First-principles data

orthorhombic V<sub>2</sub>Ni<sub>3</sub>Pd<sub>3</sub> (space group Pmmm), 1:1 superlattice by BEEF-vdW (remark: doubtful: it includes the strain energy of another functional's geometry) -> formation energy from the elements -0.2 eV per atom
monoclinic SrO<sub>4</sub> (space group P2/m) by PBEsol -> computed bandgap energy 0.0 eV
tetragonal PbTiO<sub>3</sub> (space group P4mm) by HSE06 -> computed bandgap energy 3.2 eV
trigonal Rb<sub>6</sub>TeSe<sub>5</sub> (space group P31m) by PBEsol -> photon energy at which the absorption coefficient reaches 10 μm⁻¹ 2.533 eV, reflectance (589 nm) 17.89 %, real part of the complex refractive index at 589 nm 2.465, Im(ñ) at 589 nm 0.024, real part of the complex refractive index at 193 nm 1.321, Im(ñ) at 193 nm 1.263
Y10CP (space group R-3m), 1 + 1 superlattice by r2SCAN -> crystallographic density D<sub>x</sub> 4.334 g/cm³, average nearest-neighbour interatomic distance 3.101 Å, a-axis lattice constant 3.680 Å, c lattice constant 91.36 Å, average nearest-neighbor distance around P (CN = 6) 2.706 Å, average nearest-neighbor distance around C (CN = 6) 2.509 Å
monoclinic NaInAs (space group C2/m) by LDA (remark: doubtful: the gap is so narrow that the bands may be crossed or inverted) -> computed bandgap energy 0.1 eV
tetragonal CaNiSnGe<sub>2</sub> (space group I4mm) by PET-OMat-S (machine-learned potential) -> formation energy from the elements -0.4 eV per atom
tetragonal NbAl (space group I4<sub>1</sub>/amd) by r2SCAN -> crystallographic density D<sub>x</sub> 5.888 g/cm³, average nearest-neighbour interatomic distance 2.558 Å, a-axis lattice constant 3.670 Å, c lattice constant 20.08 Å, average nearest-neighbor distance around Al (CN = 9) 2.704 Å
monoclinic CsAuSeS (space group P2/m), 4:4 superlattice by sX-LDA -> computed bandgap energy 1.5 eV
orthorhombic AgNi (space group Cmmm) by r2SCAN -> magnetization M 0.3 μ_B/atom
orthorhombic PbSiGe<sub>6</sub>C<sub>2</sub> (space group Imm2), 1:1 superlattice by r2SCAN -> cell volume per atom 18 Å^3/atom
monoclinic SrSbO<sub>2</sub>Br (space group P2<sub>1</sub>/m) by r2SCAN -> cell volume per atom 23 Å^3/atom
HfMn2AsP (space group P4/mmm), 1 + 1 superlattice by revTPSS (remark: doubtful: it includes the strain energy of another functional's geometry) -> formation energy from the elements -0.6 eV per atom
α-PtO2 (space group P-3m1) by HISS+SOC -> m<sub>e</sub>* 0.89 m0
monoclinic AuInGeSe<sub>2</sub>S<sub>2</sub> (space group C2), 1:1 superlattice by MS0 (remark: doubtful: it includes the strain energy of another functional's geometry) -> formation energy from the elements -0.3 eV per atom
orthorhombic Ti<sub>4</sub>CrMoCo<sub>2</sub> (space group Pmma), 2:2 superlattice by PBEsol -> cell volume per atom 14 Å^3/atom
orthorhombic Ag<sub>2</sub>SiTeSe<sub>2</sub> (space group Cmc2<sub>1</sub>) by HSE06 -> median of the optical transition energies 5.338 eV
tetragonal CoCu<sub>2</sub>Ni<sub>2</sub> (space group I4mm) by HSE06 -> density of states N(E) averaged over approximately E<sub>F</sub> ± 0.4 eV 0.393 states/eV per atom, spin polarisation in the vicinity of the Fermi level -44.43 %, maximum local spin moment 2.154 μB
orthorhombic CoNiPdInSb (space group Pmm2), 1:1 superlattice by PET-OMat-S (machine-learned potential) -> cell volume per atom 17 Å^3/atom
Mn2Fe4SnSi (space group P4/nmm), 2 + 2 superlattice by r2SCAN -> magnetization M 1.5 μ_B/atom
CrHfC2 (space group I41/amd) by PBEsol -> Voigt–Reuss–Hill shear modulus 134.4 GPa, VRH Young's modulus 338.7 GPa, elastic modulus C<sub>11</sub> 446.0 GPa, elastic modulus C<sub>12</sub> 126.2 GPa, elastic modulus C<sub>13</sub> 119.2 GPa, elastic modulus C<sub>33</sub> 500.3 GPa
monoclinic TaNbGaC (space group Pc), 2:2 superlattice by r2SCAN -> formation energy from the elements -0.6 eV per atom
rhombohedral BiInAsP (space group R3m), 1:1 superlattice by r2SCAN -> density of states N(E) averaged over approximately E<sub>F</sub> ± 0.4 eV 0.352 states/eV per atom
Bi2TaVO8 (space group I-4m2), 1 + 1 superlattice by SevenNet-0 (machine-learned potential) -> Voigt–Reuss–Hill shear modulus 31.65 GPa, VRH Young's modulus 87.47 GPa, maximum phonon frequency at Γ (simulation cell) 901.7 1/cm, Hill-averaged Poisson ratio 0.382, longitudinal sound speed in the polycrystalline material 4.887 km/s, aggregate shear-wave velocity V<sub>S</sub> 2.135 km/s
BaPtSnGe2 (space group I4mm) by rMGGAC -> density of states N(E) averaged over approximately E<sub>F</sub> ± 0.4 eV 0.348 states/eV per atom
CaPbCu4O6 (space group Pmm2), 1 + 1 superlattice by LDA (remark: doubtful: it includes the strain energy of another functional's geometry) -> formation energy from the elements -1.2 eV per atom
Ag2ScAlO4 (space group P2/m), 3 + 3 superlattice by PBEsol -> hole effective mass (harmonic mean over directions) 1.408 m0
Ta6AgAu (space group P4/mmm), 1 + 1 superlattice by PBEsol -> formation energy from the elements 0.1 eV per atom
monoclinic CoPdPt<sub>6</sub>Si<sub>4</sub> (space group Pm) by PBEsol -> cell volume per atom 14 Å^3/atom
orthorhombic Pt<sub>10</sub>CdIn (space group Cmmm), 2:2 superlattice by r2SCAN -> average nearest-neighbor distance around Cd (CN = 12) 2.830 Å
tetragonal CaCoAuGe<sub>2</sub> (space group I-4m2) by r2SCAN -> formation energy from the elements -0.4 eV per atom
orthorhombic Hf<sub>2</sub>ZrTaW<sub>4</sub>Si<sub>4</sub> (space group Amm2), 1:1 superlattice by r2SCAN -> crystallographic density D<sub>x</sub> 12.86 g/cm³, average nearest-neighbour interatomic distance 2.589 Å, a-axis lattice constant 8.843 Å, unit cell dimension b 5.084 Å, c lattice constant 8.482 Å, average nearest-neighbor distance around Ta (CN = 15) 2.990 Å